Calculated properties

compound & symmetry & functional & remark & result \\
\hline
Ni$_{5}$LaB$_{2}$ & Immm & r2SCAN meta-GGA & metallic, and in good metals electrons carry most of the heat & bulk modulus divided by modulus of rigidity 2.21; longitudinal speed of sound 5.75 km s⁻¹; transverse acoustic velocity 3.05 km s⁻¹; v$_{m}$ 3.41 km s⁻¹; θ$_{Debye}$ 448 K; minimum lattice thermal conductivity κ$_{min}$ 1.3 W/mK \\
Cu$_{2}$YLiP$_{2}$ & P$\bar{3}$m1 & r2SCAN meta-GGA & - & orbital-resolved DOS at E$_{F}$ for Y 4d (eV⁻¹ per Y atom) 0.12; orbital-resolved DOS at E$_{F}$ for Cu 3d (eV⁻¹ per Cu atom) 0.025; orbital-resolved DOS at E$_{F}$ for P 3p (eV⁻¹ per P atom) 0.055 \\
CsBe2NpCl8 & R-3 & r²SCAN+rVV10 & - & E_above_hull 55 meV atom⁻¹; cohesive energy per atom 4.07 eV per atom; density 3.59 g/cm3; spin-orbit-corrected formation energy per atom -2.054 eV per atom \\
Ru$_{6}$Mn$_{5}$Ge & Cmmm & r2SCAN meta-GGA & - & minimum manganese–ruthenium bond distance d$_{min}$ 2.58 angstrom; minimum ruthenium–germanium bond distance d$_{min}$ 2.58 angstrom \\
InK$_{2}$RbI$_{4}$ & P2/m & r²SCAN+rVV10 & - & energy separation between the two highest valence bands 0.98 eV \\
PtMg$_{2}$Ge$_{2}$ & C2/m & r2SCAN meta-GGA & - & V/N 18.2 Å^3/atom \\
NiCrV$_{2}$ & P4/mmm & r²SCAN + SOC & - & MCA constant -0.091 MJ/m³; MCA energy -0.0070 meV per magnetic atom; net spin magnetization 0.38 T \\
Sr2GaUO6 & P21/c & r²SCAN+U & - & E_above_hull 9 meV atom⁻¹; density 7.09 g/cm3 \\
PbCo3(P2O7)2 & P21/c & r²SCAN+U & - & absolute value of the spin moment μ$_{S}$ at the Co site (SOC included) 2.64 μ_B \\
Mo$_{4}$Nd$_{2}$LiKO$_{16}$ & C2/c & HSE06 hybrid DFT & 4f levels left out & calculated lowest direct bandgap 4.82 eV \\
Mn$_{2}$Sr$_{2}$O$_{5}$ & Ima2 & r²SCAN+U & - & electron effective mass m$_{e}$* along the c direction 0.70 mₑ; effective electron mass in the b direction 2.5 mₑ; effective mass of electrons along the crystallographic a axis 39 mₑ \\
AgMgSc$_{2}$ & P4/mmm & r2SCAN meta-GGA & - & volume-normalized absorption cross section of a small nanosphere in water (400–700 nm) 25 μm²/μm³; volume-normalized absorption cross section of a small nanosphere in water (700–1350 nm) 7.6 μm²/μm³ \\
Ba$_{2}$O$_{5}$S & C2/m & r2SCAN meta-GGA & - & electron DOS effective mass 0.56 mₑ; effective density of states at the conduction band edge at 300 K 1e+19 cm^-3; energy separation to the next conduction band 0.95 eV; hole effective mass 3.4 mₑ; effective hole mass for density of states calculations 9.3 mₑ; VB effective density of states at 300 K 7.2e+20 cm^-3 \\
Ta6Fe5Rh & Immm & r2SCAN meta-GGA & - & minimum tantalum–iron bond distance d$_{min}$ 2.63 angstrom; minimum tantalum–rhodium bond distance d$_{min}$ 2.70 angstrom \\
UCuBr$_{6}$ & C2 & r²SCAN+U+rVV10 & - & minimum copper–bromine bond distance d$_{min}$ 2.45 angstrom; minimum uranium–bromine bond distance d$_{min}$ 2.65 angstrom \\
AgMgCa & Pnma & r2SCAN meta-GGA & - & DOS at E$_{F}$ 0.50 per eV per atom \\